1. a-InGaZnO4 obtained at a quenching rate of 270 K ps⁻¹, In atom (with a share of the trapped electrons; neighbours O at 2.09, 2.23, 2.31 and 2.59 Å; nearest metal Zn at 2.50 Å; 4.33 Å from the defect) at interstitial H (charge -1; as a hydroxyl; nearest metals Ga at 2.5 Å, Zn at 2.6 Å, Ga at 2.6 Å, In at 2.8 Å and Ga at 3.0 Å): LAK ΔSCF on r2SCAN geometries (remark: not checked against measurements; a learned potential made the glass; metals trap two of the electrons, and in HSE06 such forms are almost never as stable as charge +1; includes a lasting rearrangement of the glass; without the cell's charged background, about 0.2 eV higher per unit of positive charge) core-level In 3d binding-energy shift (relative to its element's mean in the defect-free film) -0.41 eV